DFT results

| crystal | case | theory | remark | result |
|---|---|---|---|---|
| C40 MoSi2 | I-for-Si substitution (I_Si) | HSE06 | an unsure finite-size correction; a charge may not be stable; this method missed its lab check on levels | zero-phonon line for hole capture in charge state +2 0.30 eV; reorganization energy for hole capture by the q = +2 defect 0.11 eV; photoluminescence peak energy for radiative recombination of a valence-band hole with the defect in charge state +2 0.19 eV; emission FWHM at 300 K for hole capture in charge state +2 0.18 eV |
| clean W(100) surface | one impact of a neutral 8 eV He atom, incident along the normal, on a line that passes 1.18 Å from W at the top and 1.37 Å from W 1.5 Å below the top, slab at 0 K | r²SCAN molecular dynamics | one trajectory, not a mean | d_max(He) below the top atom of the target (negative above it) 0.24 Å; projectile–W d_min over the whole run 1.38 Å; peak recoil kinetic energy of any single W atom in the slab 0.39 eV |
| gaseous ZrF3(NH2) | name: amidotrifluorozirconium | ωB97M-V//ωB97X-D3(BJ) | - | Zr 4d weight in the excess-electron MO of the relaxed anion 54 %; Zr 5s weight in the excess-electron MO of the relaxed anion 34 %; weight of the relaxed anion's excess-electron orbital outside the span of the occupied free-atom shells 6 %; RMS radius of the excess-electron orbital in the relaxed anion 1.9 Å |
| tetragonal P42/nmc phase of Hf0.5Zr0.5O2 with Gd (3.12% of cation sites) and Sc (3.12% of cation sites), charge-balanced by vacancies on 1.56% of the O sublattice | stress-free, one quasi-random Hf15Zr15GdScO63 cell | HSE06 | not checked against measurements; the tetragonal cell is distorted, and is tetragonal only on average | one third of the trace of the optical dielectric tensor 4.49 |
| glassy Si2N2O | reaction Si-O + H2O → Si-OH + H-O of one molecule with one Si-O bond, at one 1.67 Å bond picked for a low product, with the attacked Si bonded to 2 O and 2 N, and the leaving O to 2 Si at an angle of 89° to the bond | transition-state theory on r²SCAN+rVV10 | not checked against measurements; a learned potential made the glass; the highest of 2 saddles; no tunnelling or back reaction | log10 of the attempt frequency in s⁻¹ at 25 °C, including the zero-point energy factor 14.9; log10 of the first-order rate constant in s⁻¹ at 400 °C for a molecule adjacent to the bond 4.3; reaction rate per bond at 400 °C in equilibrium with a gas reservoir at 1 bar (log10 of the value in s⁻¹) -5.2; log10 of the attempt frequency in s⁻¹ at 400 °C, including the zero-point energy factor 14.0; log10 of the first-order rate constant in s⁻¹ at 900 °C for a molecule adjacent to the bond 8.2; reaction rate per bond at 900 °C in equilibrium with a gas reservoir at 1 bar (log10 of the value in s⁻¹) -0.8 |
| amorphous SiO2 with 4.1 OH per nm² | C atom (in C3H8ClOSi; bonded to 2 H, C and Si) of the adsorbed product of the step O-Si(nPr)Cl2* + H2O → O-Si(nPr)Cl(OH)* + HCl (earlier: Si(nPr)Cl3 binds at O-H and loses Cl as HCl), coverage 0.69 per nm² | HSE06 ΔSCF on r²SCAN+rVV10 geometries | not checked against measurements; one small patch, and a learned potential made the glass; the surface is metastable, as it has a lower form; the product may have lower forms | core-level C 1s binding-energy shift (relative to C bonded to 2 H, C and Si in gaseous Si(nPr)Cl3) -0.62 eV |
| amorphous WO3 with 4.1 OH per nm² (a model of tungsten's native oxide) | full inhibitor layer of butanethiol (bound by BuSH + OH* → C4H9S* + H2O), 1.46 nm² cell, 4.1 molecules per nm² | optB88-vdW//r²SCAN+rVV10 | r2SCAN+rVV10 missed its lab check on layers' densities and losses; one patch of a glass that a learned potential made; the full layer is unfavourable at 200 °C and 100 Pa; this layer may not form | average reaction energy per molecule -0.01 eV; reaction energy of putting back the most weakly held molecule 0.11 eV |
| (110)-oriented silicon with hydrogen surface termination outside the reaction site | band of the Si-H stretch of SiH2 bonded to Cl and Si (2 modes per cell) at the reacting site before the step SiH2Cl* → SiH* + HCl(g) (at two bonded surface atoms (Si-SiH2Cl and Si-H)), 1.3 nm² cell | PBEsol | - | intensity-weighted centroid of the harmonic frequencies 2147 cm-1 |
| non-crystalline In2O3 | In atom (bonded to 5 O; 3.13 Å from the defect) at interstitial H (charge -1; as a hydroxyl; nearest metals In at 2.7 Å, In at 2.7 Å, In at 2.8 Å, In at 3.0 Å and In at 3.1 Å) | HSE06 on r²SCAN geometries | such values missed their lab check, which had only other elements; a learned potential made the glass; it may ionize in a larger cell; metals trap two of the electrons, and in HSE06 such forms are almost never as stable as charge +1 | nuclear quadrupole interaction constant C_Q(¹¹⁵In) 163 MHz |
| reaction Ir(cod)(Cp)* → Ir(cyclo[CCH2CH2CHCHCH2CH2CH])(Cp)* + H* on Ir(111) | cod: 1,5-cyclooctadiene | RPBE//rev-vdW-DF2 | this method puts whole depositions too far uphill | reaction energy relative to isolated adsorbed species, without coadsorbate interactions -1.42 eV |
| gas-phase electron-impact dissociative ionization e + RuO2H → RuO2⁺ + H + 2e | - | B2GP-PLYP-D3(BJ)//ωB97X-D3(BJ) | not checked against measurements | Eth (thermochemical, 0 K) 12.73 eV |
| unsupported 6-cation-layer (011) slab cleaved from ferroelectric o-HfO2 (Pca21) | polar axis c, with 3 H2O taken up on each face and 1 × (H⁺ taken off on the positive face and H⁺ added on the negative face) per 37 Å² cell | one-shot HSE06 on r²SCAN+rVV10 orbitals and geometries | not checked against measurements | surface formation energy (mean of both faces, relative to the crystal and free H2O at 0 K) -0.07 J/m2; excess energy over the bulk monoclinic (P21/c) polymorph and free H2O molecules at 0 K 43.0 meV per cation; parent bulk phase energy with the monoclinic (P21/c) bulk set to zero 71.9 meV per cation; H2O adsorption energy per cell relative to the bare film (negative = favorable) -8.702 eV |